DFT results

- Mo2TaN5 in Pca21, #29: r²SCAN density ρ 8.75 g/cm3, cohesive energy of the solid 6.16 eV per atom
- MoCu2Te5 in P1, #1: r²SCAN+rVV10 density ρ 6.92 g/cm3, energy above the convex hull of competing phases 51 meV atom⁻¹, cohesive energy of the solid 3.45 eV per atom, electronic density of states at the Fermi level N(EF) 0.30 per eV per atom
- W3Sn2O8 in R3m, #160, no spin: r²SCAN+rVV10 density ρ 7.85 g/cm3, cohesive energy of the solid 6.14 eV per atom
- Ni4MnY in F-43m, #216: r²SCAN density ρ 7.70 g/cm3, energy above the convex hull of competing phases 15 meV atom⁻¹, cohesive energy of the solid 4.64 eV per atom, electronic density of states at the Fermi level N(EF) 0.82 per eV per atom
- La3Zr5Ta2 in P4/mmm: r²SCAN density ρ 7.97 g/cm3, energy above the convex hull of competing phases 157 meV atom⁻¹, cohesive energy of the solid 5.46 eV per atom, electronic density of states at the Fermi level N(EF) 1.41 per eV per atom
- Ta5TmLi in P4mm, #99: r²SCAN density ρ 12.82 g/cm3, energy above the convex hull of competing phases 46 meV atom⁻¹, electronic density of states at the Fermi level N(EF) 1.15 per eV per atom
- SnMgLa2Te6 in Pm, #6: r²SCAN+rVV10 density ρ 6.09 g/cm3, energy above the convex hull of competing phases 20 meV atom⁻¹, cohesive energy of the solid 4.10 eV per atom, electronic density of states at the Fermi level N(EF) 0.11 per eV per atom
- CoNiTe3 in P2/m, #10: r²SCAN+rVV10 density ρ 7.60 g/cm3, energy above the convex hull of competing phases 9 meV atom⁻¹, cohesive energy of the solid 3.69 eV per atom, electronic density of states at the Fermi level N(EF) 0.42 per eV per atom
- Co4Nb5Ge in Imma, #74: r²SCAN density ρ 8.81 g/cm3, energy above the convex hull of competing phases 71 meV atom⁻¹, cohesive energy of the solid 5.67 eV per atom, electronic density of states at the Fermi level N(EF) 0.81 per eV per atom
- InAuBaO4 in P21/m, #11: r²SCAN density ρ 7.45 g/cm3, energy above the convex hull of competing phases 32 meV atom⁻¹, cohesive energy of the solid 4.41 eV per atom
- Bi2Ba3O7 in I4/mmm, #139: r²SCAN density ρ 7.37 g/cm3, energy above the convex hull of competing phases 21 meV atom⁻¹, cohesive energy of the solid 4.67 eV per atom, electronic density of states at the Fermi level N(EF) 0.15 per eV per atom
- GaCuGe2As4 in I-4, #82: r²SCAN density ρ 5.42 g/cm3, energy above the convex hull of competing phases -7 meV atom⁻¹
- GeN in Pbca: r²SCAN density ρ 5.19 g/cm3, energy above the convex hull of competing phases 91 meV atom⁻¹, cohesive energy of the solid 4.39 eV per atom
- Ti4Nb3Sn in Im-3m: r²SCAN density ρ 6.87 g/cm3, energy above the convex hull of competing phases 70 meV atom⁻¹, cohesive energy of the solid 5.27 eV per atom, electronic density of states at the Fermi level N(EF) 1.08 per eV per atom
- NiAs2S4 in P21/m, #11: r²SCAN+rVV10 density ρ 3.94 g/cm3, energy above the convex hull of competing phases 33 meV atom⁻¹, cohesive energy of the solid 3.59 eV per atom
- MnSb2Se5 in P21/m, #11: HSE06+D3 density ρ 5.75 g/cm3
- Mn2MoB4 in Immm, #71: r²SCAN density ρ 6.92 g/cm3, energy above the convex hull of competing phases 12 meV atom⁻¹, cohesive energy of the solid 5.71 eV per atom, electronic density of states at the Fermi level N(EF) 0.32 per eV per atom
- C5HB2N2 in R-3m: r²SCAN+rVV10 density ρ 2.60 g/cm3, energy above the convex hull of competing phases 39 meV atom⁻¹, cohesive energy of the solid 6.87 eV per atom
- scheelite-type VYO4: r²SCAN density ρ 4.78 g/cm3, energy above the convex hull of competing phases 24 meV atom⁻¹, cohesive energy of the solid 6.63 eV per atom; vs expt.: VYO4 (I41/amd): density = 4.22 g/cm³ (298 K)
- RuAu2O5 in Pmmm, #47: r²SCAN density ρ 8.60 g/cm3, energy above the convex hull of competing phases 168 meV atom⁻¹, cohesive energy of the solid 3.79 eV per atom, electronic density of states at the Fermi level N(EF) 0.34 per eV per atom
- Hf2PNSe in R-3m, #166: r²SCAN+rVV10 density ρ 8.78 g/cm3, energy above the convex hull of competing phases 77 meV atom⁻¹, cohesive energy of the solid 6.46 eV per atom, electronic density of states at the Fermi level N(EF) 0.03 per eV per atom
- Hf2Si3Bi2 in Pmmn, #59: r²SCAN+rVV10 density ρ 9.94 g/cm3, energy above the convex hull of competing phases 154 meV atom⁻¹, cohesive energy of the solid 5.05 eV per atom, electronic density of states at the Fermi level N(EF) 0.37 per eV per atom
- RbKAgO4N in P4, #75: r²SCAN density ρ 3.39 g/cm3, energy above the convex hull of competing phases 59 meV atom⁻¹, cohesive energy of the solid 3.49 eV per atom
- VCaC in P1, #1: r²SCAN density ρ 2.73 g/cm3, energy above the convex hull of competing phases 97 meV atom⁻¹, cohesive energy of the solid 5.12 eV per atom, electronic density of states at the Fermi level N(EF) 0.53 per eV per atom